Calculated properties

Within DFT (r2SCAN), CaYbGe2N4 (No. 82) is found to have a net magnetization of 0.00 μ_B/atom.
CoNi5Rh2 (No. 55) was studied in DFT (r2SCAN), where its net magnetization equals 1.01 μ_B/atom.
Within DFT (r2SCAN), MgTiCoPt (No. 216) is found to have a net magnetization of 0.00 μ_B/atom.
V3CoRu2 (No. 123) was studied in DFT (r2SCAN), where its net magnetization equals 0.41 μ_B/atom.
ScMg5Pd4 (No. 123) was studied in DFT (r2SCAN), where its net magnetization equals 0.00 μ_B/atom.
Sr2GaTcO6 (No. 225) was studied in DFT (r2SCAN), where its net magnetization equals 0.20 μ_B/atom.
Within DFT (r2SCAN), Hf5Co4Ru (No. 123) is found to have a net magnetization of 0.40 μ_B/atom.
La3Co2Sn3 (C2/m) was studied in DFT (r2SCAN), where its net magnetization equals 0.00 μ_B/atom.
Within DFT (r2SCAN), Ru2Rh5Pt5 (No. 12) is found to have a net magnetization of 0.00 μ_B/atom.
MgTiIn (No. 59) was studied in DFT (r2SCAN), where its net magnetization equals 0.00 μ_B/atom.
Mn3VCl8 (No. 166) was studied in r2SCAN+U+rVV10, where its net magnetization equals 0.00 μ_B/atom.
C16H12Cl2CuN2O6 (No. 2) was studied in r2SCAN+rVV10, where its net magnetization equals 0.00 μ_B/atom.